Computed values

Nb₅C₄O (No. 166) | DFT (r2SCAN) | mean atomic volume 11.3 Å^3/atom